Computed values

## a stack of amorphous Al2O3 between W(110) electrodes with 6.2 more O per nm²
HSE06 results
remark: one small model of the interface
Bader electrons gained by the electrode per unit interface area: -7.72 per nm²

## Ru(0001)/a-Al2O3/Ru(0001) stack
HSE06 results
remark: one small model of the interface; run without spin
Bader electrons gained by the electrode per unit interface area: 0.07 per nm²

## Ru(0001)/a-HfO2/Ru(0001) stack
HSE06 results
remark: one small model of the interface; run without spin
Bader electrons gained by the electrode per unit interface area: -0.27 per nm²

## amorphous Al2O3 between (001)-oriented TiN electrodes
PBEsol results
remark: one small model of the interface
Bader electrons gained by the electrode per unit interface area: 0.50 per nm²